When ScFe<sub>6</sub>Ge<sub>6</sub> in P6/mmm, No. 191 is calculated with r2SCAN, the bare conduction-electron plasma energy E<sub>p</sub> is 2.20 eV, the minimum principal-axis bare plasma energy ħω_p,min is 2.11 eV, the energy of the lowest plasmon mode is 18.73 eV, the solar absorptance of an opaque sample is 46 %, the visible transmittance T<sub>vis</sub> at a film thickness of 10 nm is 22 % and the width of the photon-energy range with hyperbolic dispersion is 0.00 eV.
We ran r2SCAN on SrCuF<sub>6</sub> in R-3m, No. 166 and found that its bare conduction-electron plasma energy E<sub>p</sub> is 1.70 eV, its energy of the lowest plasmon mode is 1.07 eV, its spectral width of the transmission window above the plasmon is 0.13 eV, its solar absorptance of an opaque sample is 80 %, its visible transmittance T<sub>vis</sub> at a film thickness of 10 nm is 75 % and its absorptive part ε<sub>2</sub> of the interband dielectric function averaged from 800 to 2500 nm is 0.68.
When TaFe<sub>4</sub>Ga in F-43m, No. 216 is calculated with r2SCAN, the bare conduction-electron plasma energy E<sub>p</sub> is 2.79 eV, the energy of the lowest plasmon mode is 17.11 eV, the plasmonic figure of merit −ε′/ε″ at 633 nm is 0.01, the solar absorptance of an opaque sample is 41 %, the visible transmittance T<sub>vis</sub> at a film thickness of 10 nm is 18 % and the absorptive part ε<sub>2</sub> of the interband dielectric function averaged from 800 to 2500 nm is 46.
When Sr<sub>2</sub>Au<sub>4</sub>InAl<sub>3</sub> in P-4m2, No. 115 is calculated with r2SCAN, the bare conduction-electron plasma energy E<sub>p</sub> is 5.02 eV, the minimum principal-axis bare plasma energy ħω_p,min is 3.18 eV, the energy of the lowest plasmon mode is 8.36 eV, the plasmonic figure of merit −ε′/ε″ at 633 nm is 0.62, the solar absorptance of an opaque sample is 28 % and the visible transmittance T<sub>vis</sub> at a film thickness of 10 nm is 27 %.
We ran r2SCAN on Ni<sub>6</sub>Cu<sub>5</sub>As in Immm, No. 71 and found that its bare conduction-electron plasma energy E<sub>p</sub> is 4.64 eV, its minimum principal-axis bare plasma energy ħω_p,min is 3.94 eV, its plasmonic figure of merit −ε′/ε″ at 633 nm is 0.46, its solar absorptance of an opaque sample is 35 %, its visible transmittance T<sub>vis</sub> at a film thickness of 10 nm is 27 % and its width of the photon-energy range with hyperbolic dispersion is 0.00 eV.
We ran r2SCAN on MnRhPdAl in I-4m2, No. 119 and found that its bare conduction-electron plasma energy E<sub>p</sub> is 3.49 eV, its minimum principal-axis bare plasma energy ħω_p,min is 3.32 eV, its energy of the lowest plasmon mode is 16.95 eV, its solar absorptance of an opaque sample is 42 %, its visible transmittance T<sub>vis</sub> at a film thickness of 10 nm is 19 % and its width of the photon-energy range with hyperbolic dispersion is 0.00 eV.
When Y2Pt6GaB in R-3m is calculated with r2SCAN, the bare conduction-electron plasma energy E<sub>p</sub> is 3.03 eV, the minimum principal-axis bare plasma energy ħω_p,min is 2.79 eV, the solar absorptance of an opaque sample is 44 %, the visible transmittance T<sub>vis</sub> at a film thickness of 10 nm is 20 %, the width of the photon-energy range with hyperbolic dispersion is 0.00 eV and the absorptive part ε<sub>2</sub> of the interband dielectric function averaged from 800 to 2500 nm is 33.
We ran r2SCAN on V<sub>6</sub>MnFe in P4/mmm, No. 123 and found that its bare conduction-electron plasma energy E<sub>p</sub> is 5.31 eV, its energy of the lowest plasmon mode is 10.35 eV, its solar absorptance of an opaque sample is 38 %, its visible transmittance T<sub>vis</sub> at a film thickness of 10 nm is 12 %, its width of the photon-energy range with hyperbolic dispersion is 0.00 eV and its absorptive part ε<sub>2</sub> of the interband dielectric function averaged from 800 to 2500 nm is 38.
When La<sub>2</sub>Zn<sub>3</sub>In<sub>3</sub> in Pmmm, No. 47 is calculated with r2SCAN, the bare conduction-electron plasma energy E<sub>p</sub> is 4.10 eV, the minimum principal-axis bare plasma energy ħω_p,min is 3.33 eV, the energy of the lowest plasmon mode is 12.01 eV, the plasmonic figure of merit −ε′/ε″ at 633 nm is 0.89, the solar absorptance of an opaque sample is 30 % and the visible transmittance T<sub>vis</sub> at a film thickness of 10 nm is 24 %.
We ran r2SCAN on Ca3NbPd12 in P4/mmm and found that its bare conduction-electron plasma energy E<sub>p</sub> is 3.12 eV, its minimum principal-axis bare plasma energy ħω_p,min is 3.05 eV, its energy of the lowest plasmon mode is 8.95 eV, its plasmonic figure of merit −ε′/ε″ at 633 nm is 0.05, its solar absorptance of an opaque sample is 44 % and its visible transmittance T<sub>vis</sub> at a film thickness of 10 nm is 24 %.
We ran r2SCAN on LaRu<sub>2</sub> in P6<sub>3</sub>/mmc, No. 194 and found that its bare conduction-electron plasma energy E<sub>p</sub> is 3.63 eV, its minimum principal-axis bare plasma energy ħω_p,min is 3.47 eV, its energy of the lowest plasmon mode is 10.77 eV, its plasmonic figure of merit −ε′/ε″ at 633 nm is 0.23, its solar absorptance of an opaque sample is 34 % and its visible transmittance T<sub>vis</sub> at a film thickness of 10 nm is 14 %.
When La<sub>8</sub>As<sub>3</sub>PTe<sub>4</sub> in R-3m, No. 166 is calculated with r²SCAN+rVV10, the bare conduction-electron plasma energy E<sub>p</sub> is 3.44 eV, the minimum principal-axis bare plasma energy ħω_p,min is 2.92 eV, the energy of the lowest plasmon mode is 1.40 eV, the spectral width of the transmission window above the plasmon is 0.42 eV, the solar absorptance of an opaque sample is 64 % and the visible transmittance T<sub>vis</sub> at a film thickness of 10 nm is 62 %.